First-principles data

Formula; Case; Method; Remark; Maximum stable charge state, q_max [e]; Lowest charge state that is stable [e]
hawleyite (CdS); tin-on-cadmium substitution (Sn_{Cd}); HSE06; a further charge may be stable; 2; 0.00